| formula | system | theory | remark | lowest unoccupied energy level of the slab relative to vacuum after the reaction step and removal of any gaseous product [eV] |
|---|---|---|---|---|
| F-Si(100) surface (2×1, 1 F on each dimer atom) | etch step (*Si)2(*SiF)Si• + NF3(g) → (*Si)2(*SiF)SiF + NF2(g) (the dangling bond taking F from NF3), 1.18 nm² slab model | r²SCAN+rVV10 | its k-points omit Γ, so the gap may be too wide | -5.34 |
| hydroxylated (101) face of α-cristobalite (SiO<sub>2</sub>) bearing 4.9 Q³ silanols per nm² | etch step (*CH2)(*O)2SiF + HF(g) + H2O(g) → (*CH2)(*O)SiF2 + *OH + H2O(g) (HF breaking the Si-O back bond, with H2O as the proton's relay; CH2 in place of one of the site's O neighbours), 1.63 nm² slab model | HSE06-D3(BJ)//r²SCAN+rVV10 | - | -1.40 |